DFT results

According to DFT (PBEsol), AgAuPdSn(11$\bar{2}$0) surface (P3m1, #156) (7.7 Å thin film) has a γ$_{surf}$ of 0.80 J/m^2. At the optB88-vdW level, a two-dimensional crystal of W$_2$Mo$_3$S$_6$Se$_4$ (Cm, #8) (1L) shows an effective mass of electrons of 0.47 m₀. According to r2SCAN-L, Sn$_{Al}$ in Cu$_3$AlTe$_4$ (P$\bar{4}$3m, #215) (sublattice concentration 1/4) (remark: doubtful: it includes the strain energy of another functional's geometry) has a substitution energy of 1.31 eV. According to hybrid DFT (HSE06), a thin (100)-oriented layer of MgCdZn$_4$O$_6$ (approximately 13 Å in thickness, {001}-oriented in the parent tetragonal frame, tin in place of the outermost zinc) has a calculated direct band gap of 2.797 eV. At the hybrid DFT (HSE06) level, La$_4$PtAu$_2$Pb (Cm, #8) shows a calculated band gap of 0.00 eV. At the DFT (r2SCAN) level, Ca$_6$S$_5$ (C2/m, #12) (remark: doubtful) shows an effective mass of electrons of 0.61 m₀. According to DFT (r2SCAN), Sr$_{Cs}$ in Cs$_2$AgAuTe$_2$ (P$\bar{6}$m2, #187) (sublattice concentration 1/8) has an a of 4.851 Å, a lattice parameter c of 10.71 Å, an average bond length at the dopant site (12 nearest neighbors) of 3.754 Å and a volume change per atom of -2.602 %. At the r2SCAN+SOC level, HfTi$_4$NbN$_6$ (P4mm, #99) shows a density of states within about 0.4 eV of the Fermi energy of 0.402 states/eV per atom. According to OFR2, v$_{Pd}^{×}$ in PdAu$_2$Zn$_2$ (R$\bar{3}$m, #166) (35 atoms per supercell, pure elements as reference) (remark: doubtful: it includes the strain energy of another functional's geometry) has an E$_{form}$ of 1.11 eV. At the hybrid DFT (HSE06) level, In$_2$Ir$_2$O$_7$ (Fd$\bar{3}$m, #227) shows a formation energy of -1.07 eV atom⁻¹. At the DFT (r2SCAN) level, TaRuO$_4$(110) surface (I4$_1$md, #109) (9.6 Å thin film) shows a maximum site-projected spin moment of 0.777 μ_B. At the hybrid DFT (HSE06) level, a thin (001)-oriented layer of Mg$_2$Pd$_4$Sn$_3$ (~9 Å thick ({0001} of the parent hexagonal lattice)) shows a workfunction of 4.75 eV. According to DFT (r2SCAN), v$_{Hf}^{×}$ (next to 3 C and 3 N) in Hf$_2$TaC$_2$N (P3m1, #156) (54 atoms per supercell, pure elements as reference) has an E$_{form}$ of 4.36 eV. According to hybrid DFT (HSE06), the (110) surface of Ta3MoSi2 (Fmm2) (4.3 Å film) (remark: doubtful) has a workfunction of 3.99 eV. According to DFT (r2SCAN), Xe$_{i}^{×}$ in Cd$_2$Zn$_2$S$_3$Se (P3m1, #156) (32 atoms per supercell, pure elements as reference) has an E$_{form}$ of 5.53 eV. According to DFT (r2SCAN), Y$_2$SnTe$_4$ (C2/m, #12) has a m$_h$* (harmonic average over directions) of 0.619 m₀. According to HSE03, Zn$_{La}^{×}$ in La$_2$Zn$_3$GaGe$_4$ (P$\bar{4}$m2, #115) (30-atom supercell) has a density of states within about 0.4 eV of the Fermi energy of 0.247 states/eV per atom. According to HISS+SOC, a thin (110)-oriented layer of ScAuZnAl (approx. thickness 9 Å, Hg instead of the outermost Zn) has a workfunction of 4.28 eV. According to DFT (r2SCAN), Si$_{Ge}$ (site 2 of 4) in La$_2$NiCuGe$_4$ (C2, #5) (sublattice concentration 1/16) has a substitution energy of 0.08 eV. At the DFT (r2SCAN) level, Al$_{Ni}^{×}$ in CaNi$_3$Al$_2$ (P6/mmm, #191) (36-atom supercell) shows an avg. 1NN radial relaxation around the defect (+ outward, − inward) of 0.032 Å and a max. displacement of host atoms of 0.136 Å. At the DFT (r2SCAN) level, Mn$_{Fe}$ in Be$_4$FeSi (F$\bar{4}$3m, #216) (sublattice concentration 1/8) shows an a of 5.816 Å, an average bond length at the dopant site (16 nearest neighbors) of 2.434 Å and a volume change per atom of 0.317 %. According to r2SCAN+D3(BJ), CoC4N2H8O4 (C2/m) has a formation energy of -0.63 eV atom⁻¹. At the SCAN level, the (100) surface of KCO2H (Cmcm) (5.8 Å film) shows a VBM depth below vacuum of 7.26 eV. At the HISS level, CaYPS (R3m, #160) shows a calculated band gap of 1.57 eV. At the SCAN level, a neutral Hf vacancy (site 1 of 3) in Hf3TaAl2C2 (P3m1) (32-atom cell, from the pure elements) (remark: doubtful: it includes the strain energy of another functional's geometry) shows an E$_{form}$ of 4.63 eV. According to r2SCAN+D3(BJ), Mg$_{Zr}$ in monoclinic ZrO$_2$ (P2$_1$/c, #14) (sublattice concentration 1/8) has a substitution energy of 7.93 eV. According to DFT (PBEsol), Al$_{Ga}$ in LaCu$_2$GaGe (P4/nmm, #129) (12.5% Al doping) has a density of states within about 0.4 eV of the Fermi energy of 0.416 states/eV per atom. At the DFT (PBEsol) level, MnFe$_5$Pd$_2$ (Cmmm, #65) shows a density of states within about 0.4 eV of the Fermi energy of 0.946 states/eV per atom, a spin polarization around the Fermi energy of -35.82 % and a maximum site-projected spin moment of 3.385 μ_B. According to DFT-LDA, Se$_{S}$ in CaCu$_2$GeS$_4$ (I$\bar{4}$2m, #121) (sublattice concentration 1/16) (remark: doubtful: it includes the strain energy of another functional's geometry) has a substitution energy of 0.51 eV. According to PET-OMat-S (machine-learned potential), Mg$_{Ga}^{×}$ in InGaMgO$_4$ (R3m, #160) (28 atoms per supercell, pure elements as reference) has an E$_{form}$ of -0.04 eV. At the MS-PBEl level, Hf$_5$Ru$_4$In (P4/mmm, #123) (remark: doubtful: it includes the strain energy of another functional's geometry) shows a formation energy of -0.69 eV atom⁻¹. According to DFT (PBEsol), a (100) film of Ti2Pd2In (about 11 Å thick (on the ordered crystal's own axes), with Cu for the outermost Pd) has a mean nearest-neighbor separation of 2.628 Å, a vertical height h between the lowest and highest atoms of 9.290 Å and a first-neighbor distance from a substitutional site to the film's host atoms of 2.580 Å.